{"formula": "elementary step CH3OH* → CH3O* + H* on CH2CHCH2-covered Mo(321) with 2.7 preadsorbed CH2CHCH2 per nm²", "case": "1.11 nm² surface supercell", "xc": "harmonic transition-state theory on rev-vdW-DF2", "remark": "this method missed its lab check on clean surfaces' barriers; any barrier to entering the layer is left out", "base-10 logarithm of the reaction probability per incident gas molecule at 300 °C, if not blocked by the layer": 0.0}
{"formula": "the reaction Ru(CH2CHCHCH2)(PhEt)* → Ru(CH2CHCHCH2)* + PhEt* on Ru(0001) precovered with 5.0 O per nm²", "case": "1.59 nm² cell, PhEt: ethylbenzene", "xc": "harmonic transition-state theory on r2SCAN+rVV10//rev-vdW-DF2", "remark": "the same calculation in rev-vdW-DF2 missed its lab check on clean surfaces' barriers; may be too fast, as any rise to the separated fragments isn't counted", "base-10 logarithm of the reaction probability per incident gas molecule at 300 °C, if not blocked by the layer": 0.0}